Computed values

According to r²SCAN, La-doped InGaZnO4 (R3m, 25% of Zn sites substituted, 3.1×10²¹ cm⁻³) (crystal with separate Ga and Zn layers, neutral dopants in a periodic supercell, undoped r2SCAN lattice parameters, without SOC) (remark: not checked against measurements) has a band velocity relative to the undoped band's (corrected for the array's band folding, at the Fermi surface) of 0.98, a spectral weight kept by the unfolded band (at the Fermi surface) of 84 %, a share of the band on La (at the Fermi surface) of 4.8 % and a share of the band on the replaced atom before doping (at the Fermi surface) of 1.9 %.

According to r2SCAN+rVV10, layered hexagonal phase of GaN with a scandium cation fraction of 16.7%, constrained to stay flat (in-plane lattice fixed to that of wurtzite (0001) at +1% biaxial strain, one Ga40Sc8N48 special quasirandom structure) has a volume per cation site of 22.43 Å³, a c/a ratio of 1.485 and a mean in-plane stress (positive if tensile) of -14.8 GPa.

According to BEEF-vdW on rescaled rev-vdW-DF2 geometries, subsurface interstitial H under the Cu(111) surface (the most weakly bound atom of an adsorbed layer of 9.9 H atoms/nm² (5 per cell), with the others left on the surface, most stable site 2.15 to 4.3 Å deep) (remark: the same calculation in rev-vdW-DF2 missed its lab check on pure metals) has an energy relative to H on the surface of 0.58 eV.

According to HSE06 ΔSCF on r2SCAN geometries, a Ga atom (neighbours O at 1.80, 1.86 and 1.89 Å; H at 1.63 Å; nearest metal Ga at 2.83 Å; 1.63 Å from the defect) at an O vacancy holding two H (charge 0; as two H on metals; the missing O was bonded to 1 In and 2 Ga; nearest metals Ga at 1.9 Å, Ga at 2.0 Å, In at 2.2 Å, In at 3.2 Å and Ga at 3.2 Å) in amorphous In-Ga oxide (In:Ga = 1:1) (remark: not checked against measurements; a learned potential made the glass) has a core-level Ga 2p binding-energy shift (relative to its element's mean in the defect-free film) of -0.05 eV.

According to r2SCAN on HSE06 geometries, interstitial C in monoclinic HfO2 (P21/c) (charge +3, spin 1/2, about C1 symmetry) (remark: this charge is never the stable one) has a net spin on all the C atoms of 0.60 electrons, a net spin on all the Hf atoms of 0.04 electrons and a net spin on all the O atoms of 0.36 electrons.

According to ωB97M-V//r2SCAN+rVV10, the reaction O-[C3H9Si]* + Hf(NMe2)4 → O-Hf(NMe2)3* + [C3H9Si]NMe2 (Hf(NMe2)4 = tetrakis(dimethylamido)hafnium) at a full inhibitor layer of (dimethylamino)trimethylsilane (bound by SiMe3(NMe2) + H* → SiC3H9* + C2H7N; 2.0 per nm²), less one molecule per cell, on β-Si3N4(0001) with surface group densities of 6.0 nm⁻² (OH) and 6.0 nm⁻² (NH) (1.50 nm² surface unit cell) (remark: not checked against measurements; the separated products may be too high; the slab has a lower form) has a reaction energy (from the separated reactants to the separated products) of -0.67 eV.

At the r2SCAN+rVV10//rev-vdW-DF2 level, Ru(dmpd) adsorbed on Ru(10-11) (dmpd: 2,4-dimethylpentadienyl) (remark: the same calculation in rev-vdW-DF2 missed its lab check) shows a formation energy (against Ru(s), CH4(g) and H2(g)) of 4.99 eV.

According to LAK on r2SCAN geometries, an O atom (neighbours Ga at 1.85 Å (which has 3 O), In at 2.26 Å (6 O), In at 2.35 Å (6 O), In at 2.51 Å (7 O); 3.23 Å from the defect) at an O vacancy (charge +1; the missing O was bonded to 3 In and 1 Ga; nearest metals In at 1.9 Å, Ga at 2.0 Å, In at 2.7 Å, In at 2.7 Å and In at 3.6 Å) in amorphous In-Ga-Zn oxide (In:Ga:Zn = 3:1:1) (remark: not checked against measurements; a learned potential made the glass; this form is never the stable one in HSE06) has an isotropic ¹⁷O hyperfine coupling of -26.3 MHz, a principal ¹⁷O hyperfine value (smallest in size) of -17.8 MHz, a principal ¹⁷O hyperfine value (middle in size) of -18.4 MHz and a principal ¹⁷O hyperfine value (largest in size) of -42.7 MHz.

At the r²SCAN level, Cl on P's site in zinc-blende GaP (F-43m) (charge +2) shows a Bader charge of Ga (mean over 4 atoms 2.7 Å from the defect's centre) of 0.83 e and a Bader charge of P (mean over 11 atoms 3.9 Å from the defect's centre) of -0.78 e.

At the LAK level, orthorhombic Rh8Zn5B4 (Cmmm, orthorhombic) (r2SCAN-optimized geometry with lattice parameters c < a < b) shows a mean Fermi velocity of 6.01 ×10⁵ m/s.

According to r2SCAN ΔSCF on r2SCAN+rVV10 geometries, a surface Co atom (bonded to 9 Co, and to 2 C of the adsorbate; 0.2 Å above the adsorbate-free surface's top heavy atom) beside reacted EtI (split into C2H5 (on Co) and I (on Co)) on pristine Co(0001) (θ = 1.19 nm⁻²) (remark: its lab check passed, but had no case like this; other products may be lower; about the mean of a spin-split line) has a core-level Co 2p3/2 binding-energy shift (relative to the substrate's own line) of -0.05 eV, an initial-state part of the Co 2p3/2 shift (relative to the substrate's own line) of -0.16 eV and a final-state (screening) part of the Co 2p3/2 shift (relative to the substrate's own line) of 0.11 eV.

At the r2SCAN+rVV10 level, RuO4 adsorbed on a full inhibitor layer of HCOOH (bound by HCOOH + OH* → CHO2* + H2O; 1.4 per nm²), less one molecule per cell, on methylated amorphous SiO2 with 2.8 Si-CH3/nm² and 1.4 OH/nm² (model of SiOCH) (1.45 nm² surface unit cell) (remark: not checked against measurements; one patch of a glass that a learned potential made; the slab may have a lower form) shows a molecular adsorption energy (negative if bound) of -0.58 eV.

At the DD-r2SCAN level, a complex of Pt at a substitutional site and Na in an interstitial position (Pt_Si–Na_i) in diamond cubic Si (Fd-3m, cubic) (total magnetic moment 0 μB for q = +1 and 1 μB for q = 0) (remark: the spin is unsure; such values missed their lab check) shows a vertical emission energy if radiative (electron capture at charge +1) of 0.51 eV, a vertical photoionization energy (electron release from charge 0) of 0.79 eV, a vertical emission energy if radiative (hole capture at charge 0) of 0.35 eV and a vertical photoionization energy (hole release from charge +1) of 0.63 eV.

According to HSE, tetragonal (P42/nmc) ZrO2 with Lu on 3.12% of the cation sites and Ta on 3.12% of the cation sites (stress-free, one quasi-random Zr30LuTaO64 cell) (remark: not checked against measurements) has a mean optical permittivity of 4.73.

At the HISS level, an interstitial O2 molecule in amorphous InGaZnO4 of low density (4.75 g/cm³) (at a site beside a void where it rests at charge 0 as a triplet O2 molecule, with O bonded to no metal, and O bonded to no metal) (remark: a learned potential made the glass; not checked against measurements, and a related check on crystals missed; one site in one model; includes a lasting rearrangement of the glass) shows a transition level below conduction band (0/-2) of 0.61 eV and a transition level below conduction band (-1/-2) of 0.17 eV.

At the LC-ωPBE-D3(BJ)/SMD//B3LYP-D4 with no outer waters level, the aqueous conversion of [TeCl2(OH)2(H2O)] (distorted square pyramidal, singlet) to [TeCl2(OH)2(H2O)2] (octahedral, singlet) (reaction balanced with liquid water) (remark: not checked against measurements) shows a standard Gibbs energy change at 25 °C of 27.6 kJ/mol.

According to r2SCAN-D4//ωB97X-D3(BJ), the dissociative attachment process e + MoO2(NH2)2 → O + MoO(NH2)2⁻ in the gas phase (remark: not checked against measurements) has a thermochemical threshold energy at 0 K of 6.24 eV.

According to optB86b-vdW, a 5-layer stack of WS2 in AbA BcB CaC AbA BaB stacking (atomic planes listed from the bottom, A/B/C for anions and a/b/c for cations) (remark: not checked against measurements) has a mean electrostatic potential at layer 2's atoms minus layer 1's (from the bottom) of -49.6 mV, a mean electrostatic potential at layer 3's atoms minus layer 2's (from the bottom) of -57.7 mV, a mean electrostatic potential at layer 4's atoms minus layer 3's (from the bottom) of -57.9 mV and a mean electrostatic potential at layer 5's atoms minus layer 4's (from the bottom) of -8.0 mV.

According to CCSD(T) with measured sublimation enthalpies and rev-vdW-DF2's formation energy of the solid, the reaction Rh(CH2CHCH2)(CO)2(g) + 2 Al(CH3)2Cl(g) → RhAl(s) + Al(CH3)Cl2(g) + CH3CHCH2(g) + 3/2 C2H2(g) + 2 CO(g) + 5/2 H2(g) has a reaction enthalpy at 298 K of 2.15 eV.

According to HSE06 on r2SCAN geometries, an In atom (bonded to 6 O; 3.76 Å from the defect) at an O vacancy holding one H (charge +1; as H on metal; the missing O was bonded to 4 In; nearest metals In at 1.9 Å, In at 2.2 Å, In at 2.3 Å, In at 2.5 Å and In at 3.7 Å) in am-In2O3 (remark: such values missed their lab check, which had only other elements; a learned potential made the glass) has a quadrupole coupling C_Q of ¹¹⁵In of 160 MHz.

According to HSE, interstitial O in a stack of monoclinic HfO2(010) between TiN(001) electrodes with 7.5 extra O per nm² (in the terminating plane of the electrode at interface 1, density 9.4×10¹³ cm⁻²) (remark: one site in one model; the defect moves or rebonds away from this site; includes a wider rearrangement of the stack; only its sign was checked against measurements) has a shift of the electron barrier (positive if the effective work function rises) of -0.01 eV.

According to HSE06 on r2SCAN+rVV10 geometries, antipolar orthorhombic (Pbca) Hf0.5Zr0.5O2 with C on 3.12% of the cation sites (stress-free, one quasi-random Zr16Hf15CO64 cell) (remark: not checked against measurements) has a highest filled level relative to the polar Pca21 phase's (aligned at the anions) of 0.02 eV and a lowest empty level relative to the polar Pca21 phase's (aligned at the anions) of -0.10 eV.

According to rev-vdW-DF2//r2SCAN+rVV10, the reaction Hf(NMe2)4 → C8H23HfN4* + H* (by C-H scission; Hf(NMe2)4 = tetrakis(dimethylamido)hafnium) at a full inhibitor layer of p-toluidine (bound by toluidine → C7H8N* + ½ H2; 2.0 per nm²) on bare W(110) surface (1.48 nm² surface unit cell) (remark: not checked against measurements; the inhibitors move aside, over an unknown barrier) has a reaction energy (from the separated reactants to the adsorbed products) of 0.47 eV.

According to RPBE//r2SCAN+rVV10, the reaction HF(g) → F(surface) + 1/2 H2(g) on F-covered TiN(100) at a coverage of 16.8 F atoms/nm², starting from the clean surface (surface unit cell of 0.71 nm²) (remark: not checked against measurements; a rebuilt layer, which a real surface needn't reach; the slab may be too thin) has a mean reaction energy (from zero up to this coverage) of -0.88 eV.

At the B2GP-PLYP-D3(BJ)//ωB97X-D3(BJ) level, F atom loss from gaseous CrO2F to form CrO2 (remark: not checked against measurements; the double hybrid and the other functionals disagree; spin-contaminated) shows a bond dissociation energy at 0 K of 3.33 eV.

At the r2SCAN+rVV10 level, a free-standing wurtzite (P6_3mc) AlN(0001) slab with 6 cation layers (2×2 slab model with a 33 Å² cross section, F⁻/H⁺ added to the positive/negative side, 4 per side) (remark: not checked against measurements; unsure, as the film's gap is nearly or fully closed in r2SCAN+rVV10; rough) shows an energy of a triplet state above the singlet of 1.8 eV.

At the HSE06 on r2SCAN+rVV10 geometries level, layered hexagonal (held flat) AlN with Gd on 33.3% of the cation sites (clamped to the wurtzite phase's (0001) plane at -2% biaxial strain, one quasi-random Al32Gd16N48 cell) (remark: not checked against measurements; 4f levels left out) shows a highest filled level relative to the wurtzite film's (aligned at the anions) of 0.37 eV and a lowest empty level relative to the wurtzite film's (aligned at the anions) of -0.62 eV.

At the GGA-PBEsol level, the Ge–vacancy pair moving on the Ti sublattice in hcp Ti (path: the lowest for long-range travel within one plane) (remark: a rival form or path lies close; this method missed its lab check) shows a migration barrier at a hydrostatic volume change of -1.5% of 0.943 eV, a migration barrier at a hydrostatic volume change of +1.5% of 0.879 eV, a migration barrier at -2% biaxial strain in the (001) plane of 1.060 eV, a migration barrier at +2% biaxial strain in the (001) plane of 0.749 eV, a migration barrier at -1% strain under uniaxial stress along [100] in the most favourable orientation of 0.874 eV and a migration barrier at +1% strain under uniaxial stress along [100] in the most favourable orientation of 0.881 eV.

At the r2SCAN+rVV10 level, one NH3 molecule in phosphosilicate glass with one P to eight Si (modelled as Si32P4O74) (at one cell's bottleneck, in a ring of 7 Si and 7 O atoms, centred 2.44 Å from the nearest atom of the undisturbed glass, closest contact H to O 2.03 Å) (remark: not checked against measurements; the glass is a bond-switching model) shows a barrier to permeation (highest point of the easiest path through the glass, relative to the free gas) of 0.12 eV, a barrier to diffusion (highest point of the easiest path through the glass, relative to the lowest site) of 0.91 eV and a zero-point correction to the barrier to permeation of 0.11 eV.

At the PBE0-D3(BJ)//ωB97X-D3(BJ) level, the gas-phase reaction Hf(CH3O)3Cp + cyclo[OSiH2OSiH2OSiH2] → Hf(OSiH2OSiH2OSiH2(cyclo[CHCHCHCHCH]))(CH3O)3 (second reactant: a molecular model of a siloxane ring of three Si; surface modeled: silica) (remark: not checked against measurements) shows an activation enthalpy at 298 K (from separated reactants, singlet path) of 118.6 kJ/mol.

At the PBEsol on r2SCAN geometries level, the model's 3 Mo atoms bonded to nine Mo and two O in the electrode in a stack of Mo(110)–amorphous Al2O3–Mo(110) junction with O added at an areal density of 6.2 nm⁻² (remark: atoms' shifts narrowly missed their lab check; one small model of the interface; the stack has a lower, rebuilt form) shows a mean initial-state Mo 3d binding-energy shift (relative to the mean line inside the electrode) of 0.17 eV, a lowest initial-state Mo 3d binding-energy shift (relative to the mean line inside the electrode) of 0.12 eV and a highest initial-state Mo 3d binding-energy shift (relative to the mean line inside the electrode) of 0.23 eV.

At the GGA-PBEsol level, Hf0.5Zr0.5O2 (polar orthorhombic Pca2₁) doped with Sc on 6.25% of the cation sublattice and charge-balanced by vacancies on 1.56% of O sites ((111) film, +1% biaxial strain, Hf15Zr15Sc2O63 SQS cell, single domain, axis 1 = long axis, axis 3 ∥ P (fluorite reference)) (remark: not checked against measurements) shows an elastic constant C11 of 339 GPa, an elastic constant C22 of 370 GPa, an elastic constant C33 of 372 GPa, an elastic constant C23 of 122 GPa, an elastic constant C13 of 102 GPa and an elastic constant C12 of 131 GPa.